Simulation summary

| Crystal | Symmetry | Case | Theory | Remark | Result |
|---|---|---|---|---|---|
| lanthanum scandium tantalum oxide (LaScTa2O8) | C2 | - | r²SCAN | - | ε(0) 33 |
| manganese telluride (MnTe) | Cmc2_1 | - | PBEsol+SOC | - | magnetization M 0.0 μB/atom |
| LaAu3B | Pm-3m | - | WC | - | average DOS within approximately ±0.2 eV of the Fermi level 0.441 states/eV per atom |
| Ga2NP | R3m | -2% uniaxial strain along [1-100] | HSE06 | - | average DOS within approximately ±0.2 eV of the Fermi level 0.037 states/eV per atom |
| MgIn2GeN4 | I-4 | - | PBEsol | without LO-TO splitting | highest phonon wavenumber at q = 0 (without LO–TO splitting) 677 cm-1 |
| intermetallic MoCo2 | Fd-3m | - | LDA | doubtful | V/N 11 Å³/atom |
| Ti3Si4 | I4/mmm | - | PBEsol | - | average DOS within approximately ±0.2 eV of the Fermi level 0.934 states/eV per atom |
| titanium platinum tin silicide (Ti4Pt4SnSi3) | P-43m | - | LAK | doubtful: it includes the strain energy of another functional's geometry | formation energy per atom -0.9 eV atom⁻¹ |